Calculated properties

Formula & Space group & Case & Theory & Remark & Result \\
\hline
oxygen vacancy in 1:4:1 amorphous In-Ga-Zn oxide (In:Ga:Zn cation ratio) & - & - & HSE06 (relaxed in HSE06) & a learned potential made the glass; not checked against measurements & standard deviation over sites of the lowest single-hop vacancy migration barrier, charge +2 0.26 eV \\
Ni$_2$Al$_3$ & P$\bar{3}$m1 & S at a vacancy trap on the Al sublattice, symmetry-distinct Al site of lowest energy, 5 S–Ni and 6 S–Al contacts & DFT-r2SCAN & - & S vibrational energy ħω (lowest of three modes, frozen host lattice) 20 meV; intermediate ħω of the three localized S modes in a rigid host lattice 20 meV; vibrational quantum hν of S in a rigid host (stiffest of three modes) 26 meV \\
Si$_3$H$_8$/Si-terminated NiSi$_2$(111) with an Ni precoverage of 15.6 nm⁻² & - & in-plane cell area 1.15 nm² & rev-vdW-DF2 & this method missed its lab check on clean surfaces; an adsorbate has partly split; it may split as it lands; it binds differently on the clean surface & weakening of adsorption relative to the clean surface (positive if weaker) -2.77 eV \\
the gas-phase abstraction VCl4 + CH3 → VCl3 + CH3Cl & - & - & CCSD(T)//ωB97X-D3(BJ) & the same calculation in ωB97M-V missed its lab check on activation energies; a large T1 diagnostic; its basis overbinds saddles with such heavy atoms, so the barrier is probably too low & TS enthalpy relative to isolated reactants (triplet surface, T = 298 K) 15.3 kJ/mol \\
single magnesium adatom at an A-type step, with its square microfacet, on Ti(0001) & - & - & r2SCAN+rVV10 & - & adsorption energy difference between the foot of the step and the terrace (step minus terrace, negative if the step is favored) -0.218 eV \\
W5Si3 & I4/mcm & W5Si3-type structure, in tension along [001], other stresses relaxed & DFT-r2SCAN & - & dilatation at 1% applied strain in tension 0.5 %; dilatation at 2.5% applied strain in tension 1.3 %; dilatation at 5% applied strain in tension 2.5 % \\
second transition state of Ga-O bond breaking during aqueous etching of Ga$_2$O$_3$ with HCl (modeled by the GaCl$_2$(H$_2$O)-OGa(OH)$_2$(H$_2$O) cluster) & - & 3 further explicit waters, etchant at 1 mol/L, its parts already together, a path on which the metal first binds the new group; at this point: Ga-O breaks & B3LYP-D4/C-PCM & - & Ga–O distance to the leaving group 2.782 Å; modulus of the imaginary frequency ω$_i$ 67 cm-1 \\
rutile GeO$_2$ (P42/mnm) doped with H on 1.04% of the O sites (7.5×10²⁰ cm⁻³) & - & neutral dopants in a periodic supercell, undoped r2SCAN lattice parameters, without SOC & DFT-r2SCAN & not checked against measurements & rigid-band Fermi level above the CBM of the pristine host at the same electron density 0.896 eV; rigid-band density of states at the Fermi level of the undoped host at the same electron concentration 1.5e+21 per eV per cm³ \\
bare diamond(100) with an (2×1) reconstruction of symmetric dimers & - & C atom (in C2H6ClSi; bonded to 3 H and Si; one of 2 alike) of reacted SiMe3Cl (split into C2H6ClSi (on C) and CH3 (on C)), adsorbed at an areal density of 0.99/nm² & r2SCAN+rVV10 & other products may be lower & C-H bond distance 1.09 Å; C-Si bond distance 1.86 Å; height z (z = 0 at the top heavy atom of the adsorbate-free surface) 2.5 Å \\
carbon in place of silicon close to where SiO$_2$ meets the polar surfaces of the 4H polytype of SiC & - & a-SiO$_2$/4H-SiC(000$\bar{1}$) C-face, interface 2, 5.2 Å into the a-SiO$_2$, site bonded to 4 O & HISS & one site in one model; the same calculation in HSE06 missed its lab check & effective correlation energy U_eff at charge state 0 5.83 eV \\
O_i near the a-ZrO$_2$/a-Al$_2$O$_3$ interface & - & amorphous Al$_2$O$_3$ layer, 5.1 Å away from interface 2, bonded to 2 oxygen when the charge is +2 and to 3 aluminum when it is -2 & DFT-r2SCAN & one site in one model; the defect moves or rebonds away from this site; not converged with the cell's size; the same calculation in HSE06 missed its lab check & effective correlation energy U_eff at charge state -1 -0.30 eV \\
rhombohedral LaAlO3 & R-3c & Ta on La's site, with the pure elements as reservoirs & r2SCAN with HSE06 band edges & not checked against measurements & formation energy (E$_F$ = E$_g$/2) 4.51 eV; most stable charge state with the Fermi level at midgap 2 e \\
decomposition of CH$_3$CH(CH$_3$)NCHCH* into CH$_3$CH(CH$_2$)NCHCH* and H* over Ni/Si-terminated NiSi(010) (lattice constants ordered b < a < c) & - & - & harmonic transition-state theory on optB88-vdW//rev-vdW-DF2 & the same calculation in rev-vdW-DF2 missed its lab check on barriers & log10(k$_f$/s⁻¹) at 200 °C 1.9; log10(k$_f$/s⁻¹) at 300 °C 3.7; log10(k$_f$/s⁻¹) at 400 °C 4.9; log10 of the reverse reaction rate per site in s⁻¹ at unit coverages and 300 °C 0.2 \\
bare α-Al2O3(0001) & - & reaction Zr(NMe2)4 → Zr(NMe2)3* + NMe2* (dissociative adsorption), in-plane supercell area of 1.37 nm² & r2SCAN+rVV10 & not checked against measurements & adsorption energy prior to reaction (negative values indicate binding) -6.50 eV; reaction energy from the separated reactants to the product, at the best site found -6.18 eV \\
GaMe3 adsorbed on bare Ge(111), with adatoms and rest atoms (2×2) & - & undissociated, 0.60 molecules/nm² & r2SCAN+rVV10 & at best metastable, as a reacted form is lower in r2SCAN+rVV10 & minimum Ga-Ge distance between adsorbate Ga and surface Ge 2.64 Å; largest Ga-C bond length change, adsorbed minus free molecule 0.030 Å \\
amorphous Ga-Zn oxide (Ga:Zn = 5:1) & - & O atom (bonded to 2 Ga and 2 Zn; 2.88 Å from the defect) at interstitial H (charge -1; as H on metal; nearest metals Ga at 1.6 Å, Ga at 2.6 Å, Ga at 2.7 Å, Ga at 2.8 Å and Zn at 2.9 Å) & DFT-r2SCAN & such values missed their lab check; a learned potential made the glass; usually not the lowest form at this charge & NQCC C_Q for ¹⁷O -3.34 MHz; asymmetry parameter η of the electric field gradient tensor 0.57 \\
C on Ga's site with added H near the interface of Al2O3 on GaN(0001) & - & 5.9 Å into the GaN from interface 1, the Ga face, (0001), of GaN against Al2O3 & DFT-r2SCAN & one site in one model; the passivant doesn't stay bonded at the defect; the same calculation in HSE06 missed its lab check & trap energy E$_T$ − E$_V$ for the +2/0 transition, with respect to the GaN valence band 1.62 eV \\
fluorinated monoclinic HfO2(-111), with 18.3 F per nm² & - & one impact of a neutral 75 eV Ar atom, incident along the normal, on a line that passes 1.14 Å from F 1.0 Å above the top and 1.30 Å from Hf 0.5 Å below the top, slab at 0 K & r2SCAN molecular dynamics & not checked against measurements; one trajectory, not a mean & kinetic energy of the HfF4 ejected from the front 2.62 eV; exit angle of the HfF4 ejected from the front (from the normal) 37 degrees; rotational and vibrational kinetic energy of the HfF4 ejected from the front (as it comes clear) 1.16 eV \\
breakup of surface-bound NH$_2$ into an adsorbed NH fragment and one hydrogen adatom on the scandium/silicon-terminated (010) face of ScSi (c the shortest axis, b the longest) & - & - & r2SCAN+rVV10//rev-vdW-DF2 & not checked against measurements & reaction energy with each species adsorbed separately 0.61 eV \\
Si₂Ge≡Ge• centre near the SiO$_2$/relaxed Si$_{0.25}$Ge$_{0.75}$(001) interface & - & 1.4 Å into the Si0.25Ge0.75 from interface 1, total charge 0, reaction: Ge• + HCl → Ge-Cl + H & DFT-HSE06 & one path at one site in one model; the released atom ends up bonded, not free; not checked against measurements & energy of the initial state with respect to the neutral dangling bond plus free HCl 0.85 eV; apparent activation energy relative to the separated neutral dangling bond and gas-phase HCl 1.74 eV; FS energy referenced to the separated reactants, neutral dangling bond and gas-phase HCl 0.67 eV \\
amorphous In-Ga-Zn oxide (In:Ga:Zn = 2:1:1) & - & Zn atom (bonded to 6 O; 3.61 Å from the defect) at an O vacancy (charge 0; the missing O was bonded to 1 In and 2 Ga; nearest metals Ga at 1.1 Å, Ga at 1.7 Å, In at 2.6 Å, In at 3.0 Å and Zn at 3.3 Å) & DFT-r2SCAN & not checked against measurements; a learned potential made the glass; with the core hole its sign may differ & initial-state ΔBE(Zn 1s) vs. the Zn mean in the defect-free film -0.26 eV; change in the atom's initial-state Zn 1s binding energy on introducing the defect 0.12 eV \\
MgO & - & substitutional Li on the Mg site neighboring substitutional Ga on the Mg site, charge +1, spin 1/2, about Cs symmetry, nucleus: O with 6 Mg at 2.08 to 2.15 Å, 2.92 Å from the atom with the most spin, mean of 2 alike & DFT-HSE06 & HSE06, which gave the structure, may spread the hole too far & net p-electron spin within the atom's projector augmented-wave sphere 0.037 electrons \\
surface reaction CH$_3$OH_ads → CH$_3$O_ads + H_ads on Ir(111) with 9.7 × 10¹⁴ cm⁻² of preadsorbed O & - & in-plane cell area 1.03 nm² & rev-vdW-DF2 & the barrier may be too high, as the path starts above the reactants' lowest state; the layer rearranges into a higher form than its reference, and a lower one may exist; the search may have missed a lower arrangement of the layer & d(O–H) at the transition state for the bond being cleaved 1.61 Å; TS imaginary mode frequency with a frozen slab (absolute value) 290 cm-1; q$_{ads}$(TS), net Bader charge -0.15 e; ZPE correction to E$_a$,fwd -0.18 eV \\
monoclinic ZrO$_2$ & - & substitutional Rh on the Zr site, charge 0, spin 1/2, about C1 symmetry, nucleus: O with 1 Rh at 1.90 Å and 2 Zr at 2.10 to 2.19 Å, 1.9 Å from the atom with the most spin & r2SCAN on HSE06 geometries & - & e²qQ/h for ¹⁷O -5.07 MHz; site spin magnetisation (Voronoi-cell integration) 0.141 electrons \\